DFT results

With HSE06 hybrid DFT, we obtain for a neutral vacancy on the Ti sublattice in HfTiCu2Ge4 [#99] (vs. pure elements, 32 atoms/cell) (remark: doubtful: it includes the strain energy of another functional's geometry) a defect formation enthalpy ΔHf of 3.27 eV.
Calculations on a neutral In-on-As antisite (site 2 of 4) in InGa3As4 [P3m1] (32-atom cell, from the pure elements) with GAM (remark: doubtful: it includes the strain energy of another functional's geometry) yield a defect formation enthalpy ΔHf of 2.50 eV.
Calculations on neutral Ge on the Mg site in Mg3CuAl3Ge2 [#157] (vs. pure elements, 27 atoms/cell) with r2SCAN meta-GGA yield a defect formation enthalpy ΔHf of 1.30 eV.
With DFT-LDA, we obtain for a neutral vacancy on the Ge sublattice in Ni5Ge2 [#66] (Ni-rich limit, 28-atom supercell) (remark: doubtful: it includes the strain energy of another functional's geometry) a defect formation enthalpy ΔHf of 2.05 eV.
Calculations on a neutral Sn-on-Pd antisite in Ca2RhPdSn4 [Amm2] (32-atom cell, from the pure elements) with SevenNet-0 (machine-learned potential) (remark: doubtful: it relaxed to a cell whose proportions differ from the given one's by over 8%) yield a defect formation enthalpy ΔHf of 1.38 eV.
With PET-OMat-S (machine-learned potential), we obtain for a neutral vacancy on the Co sublattice (site 3 of 3) in TaNbCo4 [#187] (vs. pure elements, 36 atoms/cell) a defect formation enthalpy ΔHf of 1.99 eV.
With r2SCAN meta-GGA, we obtain for a neutral B vacancy in Y2Pt2Pd4B [I4/mmm] (36-atom cell, from the pure elements) a defect formation enthalpy ΔHf of -0.08 eV.
Calculations on a neutral Si vacancy in Ca5Si2Bi [Fmmm] (32-atom cell, from the pure elements) with r2SCAN meta-GGA yield a defect formation enthalpy ΔHf of 2.47 eV.
With PET-MAD-S 1.6 (machine-learned potential), we obtain for a neutral Mo-on-Hf antisite in Hf2Mo4CN5 [C2] (36-atom cell, from the pure elements) a defect formation enthalpy ΔHf of 2.08 eV.
Calculations on a neutral vacancy on the S sublattice (next to 1 Ga and 2 In) in InGaSTe [#6] (vs. pure elements, 32 atoms/cell) with HSE06 hybrid DFT (remark: doubtful: it includes the strain energy of another functional's geometry) yield a defect formation enthalpy ΔHf of 2.40 eV.
With r2SCAN meta-GGA, we obtain for neutral Au on the K site in RbKAuSb [#11] (vs. pure elements, 32 atoms/cell) a defect formation enthalpy ΔHf of 0.93 eV.
With r2SCAN meta-GGA, we obtain for a neutral O interstitial in nickel(II) metavanadate (NiV2O6) [#15] (vs. pure elements, 36 atoms/cell) a defect formation enthalpy ΔHf of 1.21 eV.
With HSE06 hybrid DFT, we obtain for neutral Zn on the Ag site (site 4 of 4) in Ag9Zn2Ga [#123] (vs. pure elements, 24 atoms/cell) (remark: doubtful: it includes the strain energy of another functional's geometry) a defect formation enthalpy ΔHf of -0.14 eV.
With PET-OMAD-S (machine-learned potential), we obtain for a neutral vacancy on the Mg sublattice (site 1 of 2) in Mg4Pt5Cu [#123] (vs. pure elements, 40 atoms/cell) a defect formation enthalpy ΔHf of 2.78 eV.
With r2SCAN meta-GGA, we obtain for a neutral vacancy on the Al sublattice (site 3 of 3) in Sr2CaAl9 [#166] (vs. pure elements, 48 atoms/cell) a defect formation enthalpy ΔHf of 0.99 eV.
Calculations on neutral Xe in an interstitial position in Yb2Sn [#194] (Sn-rich limit, 36-atom supercell) with SCAN (remark: doubtful: it includes the strain energy of another functional's geometry) yield a defect formation enthalpy ΔHf of 4.38 eV.
Calculations on neutral As on the Ga site in InGaAl4As6 [#156] (vs. pure elements, 48 atoms/cell) with DFT-LDA yield a defect formation enthalpy ΔHf of 1.78 eV.
Calculations on neutral B in an interstitial position in CaPtGa [#187] (vs. pure elements, 36 atoms/cell) with PET-OMAD-S (machine-learned potential) yield a defect formation enthalpy ΔHf of 0.62 eV.
With PBEsol+D3(BJ), we obtain for neutral H in an interstitial position in In3GaN2As2 [#8] (vs. pure elements, 48 atoms/cell) (remark: doubtful: it includes the strain energy of another functional's geometry) a defect formation enthalpy ΔHf of -0.20 eV.
With r2SCAN meta-GGA, we obtain for neutral Pt on the Zn site in Hf3PtCu2Zn3 [#157] (vs. pure elements, 27 atoms/cell) a defect formation enthalpy ΔHf of -1.06 eV.
With DFT (PBEsol), we obtain for neutral Ar in an interstitial position in AuAsTe [#2] (vs. pure elements, 30 atoms/cell) a defect formation enthalpy ΔHf of 2.72 eV.
Calculations on a neutral Sn-on-Ga antisite (4-fold site) in Sr2Rh4Ga3Sn [P-4m2] (30-atom cell, from the pure elements) with HSE06 hybrid DFT (remark: doubtful: it includes the strain energy of another functional's geometry) yield a defect formation enthalpy ΔHf of 0.12 eV.
Calculations on a neutral vacancy on the In sublattice (9-fold site) in IrIn5 [#140] (Ir-rich limit, 24-atom supercell) with DFT (PBEsol) (remark: doubtful) yield a defect formation enthalpy ΔHf of 0.29 eV.
With r2SCAN+SOC, we obtain for a neutral Ag-on-Bi antisite in Sr2Ag2PBi [P3m1] (24-atom cell, from the pure elements) (remark: doubtful: it includes the strain energy of another functional's geometry) a defect formation enthalpy ΔHf of 1.71 eV.
Calculations on a neutral vacancy on the Sb sublattice (5-fold site) in CaSb3 [#12] (Sb-rich limit, 32-atom supercell) with r2SCAN+rVV10+SOC (remark: doubtful: it includes the strain energy of another functional's geometry) yield a defect formation enthalpy ΔHf of 0.94 eV.
With HSE06 hybrid DFT, we obtain for a neutral vacancy on the Ge sublattice (next to 3 Te) in Ge2Bi2STe4 [#160] (vs. pure elements, 36 atoms/cell) (remark: doubtful: it includes the strain energy of another functional's geometry) a defect formation enthalpy ΔHf of 0.79 eV.
With AM05, we obtain for neutral Sc on the vanadium site in ScZnVO4 [#74] (vs. pure elements, 28 atoms/cell) (remark: doubtful: it includes the strain energy of another functional's geometry) a defect formation enthalpy ΔHf of -3.07 eV.
With vdW-DF, we obtain for a neutral vacancy on the Cs sublattice in CsAgAu2Se2 [#12] (vs. pure elements, 36 atoms/cell) (remark: doubtful: it includes the strain energy of another functional's geometry) a defect formation enthalpy ΔHf of 3.96 eV.
Calculations on a neutral Pb-on-Sn antisite (next to 6 S) in Pb3SnS3Se [Cm] (48-atom cell, from the pure elements) with optB88-vdW yield a defect formation enthalpy ΔHf of -0.33 eV.
Calculations on a neutral N interstitial in In3GaN4 [#115] (vs. pure elements, 32 atoms/cell) with r2SCAN meta-GGA yield a defect formation enthalpy ΔHf of 3.63 eV.
Calculations on a neutral vacancy on the In sublattice (site 1 of 2) in ScIn4GaN6 [#143] (vs. pure elements, 36 atoms/cell) with r2SCAN meta-GGA yield a defect formation enthalpy ΔHf of 6.43 eV.
Calculations on a neutral Cl interstitial in Sn2F3Cl [#198] (vs. pure elements, 24 atoms/cell) with rMS-RPBEl (remark: doubtful: it includes the strain energy of another functional's geometry) yield a defect formation enthalpy ΔHf of 0.87 eV.